Calculated properties

According to HSE06 on r²SCAN geometries, an O atom (bonded to 4 Zn at 1.91 to 2.01 Å) in amorphous In-Zn oxide (In:Zn = 2:1) (defect-free, quenched sample 8) (remark: such values missed their lab check; a learned potential made the glass) has a C_Q(¹⁷O) of 2.45 MHz. According to DLPNO-CCSD(T)/CBS//B3LYP-D4 plus ωB97M-V/SMD solvation, the Si–O bond-breaking reaction between H2O and the organosilicate low-k model compound Si(CH3)2F-OSiH3 in the aqueous phase (3 further explicit waters, in pure water, associative path) (remark: this method missed its lab check; no saddle was found, so a constrained structure stands in for it; in ωB97M-V/SMD it lies below a neighboring minimum, so is no barrier from that side) has a free energy of the Si–O bond-forming transition state TS1 relative to the isolated reactants at 25 °C of 97.2 kJ mol⁻¹. According to rev-vdW-DF2//r²SCAN+rVV10, the etch step (*Si)SiCl3 + *Ge-Cl → *Si-*Ge + SiCl4(g), where the two that stay were already bonded before the step (SiCl4 leaving, with a neighbour's Cl; once the site has reacted with 2 Cl2) on (100)-oriented Si0.5Ge0.5 with a 2×1 surface whose dimer atoms each carry one Cl (at the Si that starts bonded to Cl at 2.05, Cl at 2.05, Cl at 2.06 and Si at 2.46 Å, whose 2.46 Å bond breaks, 1.22 nm² cell) (remark: r2SCAN+rVV10 missed its lab check on barriers; includes the strain of a crowded layer; one random arrangement of the alloy) has a reaction barrier height of 0.60 eV. At the r²SCAN level, an O atom (bonded to 2 In, 1 Ga and 1 Zn; 2.71 Å from the defect) at interstitial H (charge -1; as a hydroxyl; nearest metals Ga at 2.4 Å, In at 2.5 Å, Ga at 2.7 Å, Zn at 2.7 Å and In at 2.7 Å) in non-crystalline In–Ga–Zn oxide with [In]:[Ga]:[Zn] = 2:1:1 (remark: not checked against measurements; a learned potential made the glass; metals trap two of the electrons, and in HSE06 such forms are almost never as stable as charge +1; includes a lasting rearrangement of the glass; without the cell's charged background, about 0.2 eV higher per unit of positive charge; with the core hole its sign may differ) shows an initial-state O 1s core-level binding energy shift relative to the O average in the defect-free film of 0.27 eV and a ΔEB(O 1s, initial state) with respect to the same site in the defect-free cell of -0.23 eV. At the r²SCAN+rVV10 level, zb-ZnO:Li,Ga with Li on 25% and Ga on 25% of cation sites (stress-free, one quasi-random Zn24Li12Ga12O48 cell) (remark: the same calculation in HSE06 missed its lab check) shows a theoretical band gap (counting any defect levels) of 1.3 eV. At the binary-encounter-Bethe (BEB) theory on G0W0 levels//ωB97X-D3(BJ) level, gaseous SiPhF2 (name: difluoro(phenyl)silicon) (remark: this method missed its lab check) shows a peak electron-impact TICS of 18.2 Å². At the RPBE on rescaled r²SCAN geometries level, an isolated [110] nanowire with a diameter of 0.8 nm, made of OsAl (Pm-3m) (16 atoms per repeat, as Al8Os8) (remark: not checked against measurements; partly reconstructed from the ideal cut) shows an excess energy with respect to bulk at 0 K of 1.029 eV atom⁻¹ and an effective surface energy γ_eff at 0 K (excess energy per nominal area) of 2.41 J m⁻². According to r²SCAN+rVV10, the reaction H2S → SH* + H* (dissociative adsorption) on bare GaN(10-10) (0.99 nm² cell) has a H-N bond length of the newly formed bond in the product of 1.02 Å and a S-Ga bond length of the newly formed bond in the product of 2.22 Å. According to r²SCAN, InAlP2 (P-4m2) with Si on 3.12% of the In sites (3.4×10²⁰ cm⁻³) (ordered alloy, periodic array of neutral dopants, at the undoped r2SCAN lattice) (remark: not checked against measurements) has a spin-orbit correction to the Fermi energy measured from the conduction band minimum of the undoped host with rigid bands at the same electron density of 0.023 eV. According to HSE06 on r²SCAN geometries, an H atom (neighbours Zn at 1.67 Å (which has 3 O), In at 2.18 Å (4 O); nearest O at 2.84 and 2.90 Å) at an O vacancy holding two H (charge +2; as one H on metal and a hydroxyl; the missing O was bonded to 2 In and 1 Zn; nearest metals Zn at 1.8 Å, In at 2.2 Å, In at 2.5 Å, In at 3.4 Å and In at 3.4 Å) in amorphous oxide of In and Zn in the atomic ratio 5:1 (remark: such values missed their lab check, which had only other elements; a learned potential made the glass) has a NQCC C_Q for ²H of 0.042 MHz and an electric-field-gradient (EFG) asymmetry η of 0.57. At the r²SCAN+rVV10 level, a C atom (in C2H5; bonded to 3 H and C; one of 2 alike) of the adsorbed product of the step ZnEt* → Zn* + Et* (earlier: ZnEt2 dissociates at its bond to Et) on clean (111) surface of rhodium (coverage 1.01 per nm²) (remark: the product may have lower forms) shows a d(C–H) of 1.10 Å, an interatomic distance between bonded C atoms of 1.51 Å and a height above the topmost non-hydrogen atom of the adsorbate-free surface of 2.8 Å. At the GGA-PBEsol level, the band of the bend of OH bonded to Ga and In (the 2nd highest in wavenumber of 3 such; one mode per cell) at the reacting site before the step O-H* + AlMe3 → O-AlMe2* + CH4 on amorphous InGaZnO4 surface model (OH coverage = 6.9 nm⁻²) (1.2 nm² cell) (remark: not checked against measurements; one small patch, and a learned potential made the glass) shows an IR intensity per cell with the field normal to the surface of 7.9 km/mol. At the DD-RSH-CAM level, a Gd-on-Sn substitution (Gd(Sn)) in ordered inverse spinel dizinc stannate (P4_122) (remark: the carriers may be the host's own; a charge may not be stable; this method missed its lab check) shows a most positive thermodynamically stable charge state of 1 e. At the ωB97M-V/SMD//B3LYP-D4 level, the aqueous cleavage of the Si-F bond of Si(OH)3-F by OH⁻ (6 further explicit waters, etchant at 1 mol/L, associative path) (remark: this method missed its lab check; the change with temperature is unreliable) shows a maximum Gibbs energy rise from the reactants or any minimum to a later transition state at 80 °C of 60.4 kJ mol⁻¹ and a log10(k_Eyring/s⁻¹) per bond at 80 °C with 1 mol/L etchant of 3.9. According to B2GP-PLYP-D3(BJ)//ωB97X-D3(BJ), gaseous Sn(OEt)4 (name: tetraethoxotin) (remark: not checked against measurements) has an IE_v of 9.91 eV, an adiabatic IE with rearrangement upon ionization of 8.34 eV, an electron affinity (adiabatic) of 1.08 eV and a VDE (anion) of 2.55 eV. At the harmonic transition-state theory on RPBE//rev-vdW-DF2 level, MoOBr3(ads) → MoOBr2(ads) + Br(ads) on Si-terminated Mo5Si3(110) (remark: the barrier may be too low, as DFT didn't follow the whole path) shows a log₁₀ of the forward rate constant kf (s⁻¹) at 200 °C of 10.1, a log₁₀ of the forward rate constant kf (s⁻¹) at 300 °C of 10.6, a log₁₀ of the forward rate constant kf (s⁻¹) at 400 °C of 10.8 and a 300 °C reverse rate constant per site at unit coverages, log10(k/s⁻¹) of 4.5. According to HSE06 on r²SCAN geometries, an O atom (bonded to 3 Ga; 2.26 Å from the defect) at an O vacancy (charge +2; the missing O was bonded to 3 Ga; nearest metals Ga at 1.8 Å, Ga at 2.0 Å, Ga at 2.4 Å, Ga at 3.2 Å and Ga at 3.2 Å) in amorphous oxide of Ga and Zn in the atomic ratio 5:1 (remark: such values missed their lab check; a learned potential made the glass) has a C_Q(¹⁷O) of 5.30 MHz. At the ωB97M-V/C-PCM//B3LYP-D4 level, aqueous acidic Si–N hydrolysis in a silicon nitride cluster model (ring SiF2NH(SiH2NH)3, site SiF2-NH, acid H3O⁺) (3 further explicit waters, etchant at 1 mol/L, an alternative to the lowest path found, associative path) (remark: this method missed its lab check; a structure keeps a stray imaginary mode; ωB97M-V's Si-N barriers are far below those from measured etch rates) shows a maximum Gibbs energy rise from the reactants or any minimum to a later transition state at 25 °C of 55.5 kJ mol⁻¹. At the HSE06 level, Si on Ga's site next to Si on Ga's site in zinc-blende GaP (F-43m) (charge +1, spin 1/2, about C2v symmetry, nucleus: Ga with 4 P at 2.34 to 2.37 Å, 3.86 Å from the atom with the most spin, mean of 2 alike) (remark: the isotropic part lacks core polarization) shows an isotropic hyperfine parameter a(⁶⁹Ga) of 237 MHz and a ⁶⁹Ga anisotropic hyperfine parameter b (A∥ = a + 2b) of 8.66 MHz. At the r²SCAN level, a Ga atom (bonded to 4 O at 1.83 to 1.97 Å) in non-crystalline In–Ga–Zn oxide with [In]:[Ga]:[Zn] = 3:1:1 (defect-free, quenched sample 5) (remark: such values missed their lab check; a learned potential made the glass) shows a ⁷¹Ga NMR quadrupolar coupling parameter C_Q of 23.1 MHz and an electric-field-gradient (EFG) asymmetry η of 0.23. At the rev-vdW-DF2 level, the saddle point for N migration into the Al-terminated (100) surface of NiAl (the most weakly bound atom of an adsorbed layer of 10.6 N atoms/nm² (7 per cell), with the others left on the surface, between its most stable site up to 2.15 Å deep and that 2.15 to 4.3 Å deep) shows a smaller of the two nitrogen normal-mode frequencies transverse to the reaction path with the host immobilized of 464 cm^-1 and a frequency ν of the stiffer of the two N vibrations perpendicular to the diffusion path, host held fixed of 760 cm^-1. According to r²SCAN, the La–Zr complex (La(Al)–Zr(Al)) in corundum (aluminium oxide) (in its lowest form at each charge) (remark: the supercell may bias an open shell's anisotropy; not checked against measurements) has a lowest principal value of the force dipole tensor at defect charge q = 0 (positive when it dilates the crystal) of 33.1 eV, an intermediate eigenvalue of the elastic dipole tensor in charge state 0 (positive for lattice expansion) of 58.7 eV and a largest principal value of the elastic dipole tensor in charge state 0 (positive for lattice expansion) of 58.7 eV. At the harmonic transition-state theory on RPBE//rev-vdW-DF2 level, the splitting of surface-bound SiH2I2 into surface-bound SiH2I and I on the Co/Si-terminated (100) face of CoSi already carrying 13.7 adsorbed silicon atoms per square nanometer (1.17 nm² cell) (remark: the reactant is unbound in this method, so this means little) shows a log₁₀ of the forward rate constant kf (s⁻¹) at 200 °C of 7.0, a log₁₀ of the forward rate constant kf (s⁻¹) at 300 °C of 7.9 and a log₁₀ of the forward rate constant kf (s⁻¹) at 400 °C of 8.5. At the r²SCAN level, the B–vacancy complex (B(Mg)–V(O)) in magnesia (charge 0, Cs symmetry, local vibrational mode: the highest of 2) (remark: its lab check passed, but had no case like this) shows a mode frequency (harmonic) of 771 cm^-1 and a mode wavenumber in the harmonic approximation (defect B as B-10 rather than B-11) of 791 cm^-1.